DFT results

We ran DFT-r2SCAN on Sc4ZrN5 (I4/mmm) and found that its volume is 12 Å3/atom. We ran r2SCAN+rVV10 on Al2SiTe (C2/m) and found that its calculated E_gap is 0.4 eV. We ran Boltzmann equation in the hybrid HSE06 on ErAl3Ge3 (R-3) and found that its coherence (tunnelling) conductivity normalised to total κ_L at 300 K (HSE06 + BTE) is 3.00 % and its HSE06 average phonon linewidth-to-frequency ratio at 300 K is 1.1 %. We ran Eliashberg theory (on r2SCAN's linear response, with PBEsol's spin-orbit correction) on Hf2SiAs3 (P-4m2) and found that its λ × mean-squared phonon energy from r2SCAN (SOC correction included, if any) is 161 meV² and its Allen-Dynes logarithmic average frequency ω_ln (r2SCAN, any SOC correction included) is 15.3 meV. When La5CS4 (I4/m) is calculated with DFT-r2SCAN, the formation energy per atom is -2.0 eV/atom. When SrAg2GeS4 (I-42m) is calculated with DFT-r2SCAN, the calculated minimum vertical gap between the valence and conduction bands is 1.26 eV. We ran r2SCAN+rVV10 with independent particles and HSE06's gap, where absorption reaches 1 per μm on chalcopyrite CuBS2 (remark: 0.60 eV above the gap) and found that its absorption onset (α = 1 μm⁻¹) is 3.34 eV. When Sc5Ge4 (Pnma) is calculated with DFT-PBEsol, the formation energy per atom is -0.9 eV/atom.